Calculated properties

compound & space group & functional & remark & mixing energy relative to SrZrO$_3$ and CaZrO$_3$ in the I4/mcm structure [meV/atom] \\
\hline
SrCa3Zr4O12 & P-42m & rigid-ion Morse (force field) & doubtful: the cell and its end members may not have kept one structure & 3.426 \\